Computed values

We ran r2SCAN+rVV10 on rhombohedral AgIn in R$\bar{3}$m, no. 166 (remark: doubtful: it includes the strain energy of another functional's geometry) and found that its ΔE (vs. P4/mmm phase) is 4.33 meV atom⁻¹.
We ran SevenNet-l3i5 (machine-learned potential) on rhombohedral Mg$_3$ZnO$_4$ in R$\bar{3}$m, no. 166 and found that its ΔE (vs. P4/mmm phase) is 2.45 meV atom⁻¹.